α-cristobalite SiO2(101) surface with 4.9 single silanols/nm², etch step (*O)3Si(CH3) + HCl(g) → (*O)3SiCl + CH4(g) (HCl replacing CH3), 1.63 nm² cell | RPBE//r2SCAN+rVV10 (remark: r2SCAN+rVV10 missed its lab check on barriers) | activation energy from the adsorbed state 2.17 eV | barrier height relative to the separated reactants 2.10 eV | activation energy of the reverse reaction starting from the adsorbed products 2.88 eV
clean Si(001) 2×1, reaction Si2H6(g) → Si2H5* + H* (dissociative adsorption) at neighbouring atoms of two dimers in one row (bare Si and bare Si), 2.36 nm² cell | r2SCAN+rVV10 (remark: this method missed its lab check on barriers) | activation energy from the adsorbed state 0.12 eV | transition state energy with respect to the isolated reactants -0.51 eV | Ea,rev 1.71 eV | maximum uphill energy along the reaction pathway, from any state to any later one 0.12 eV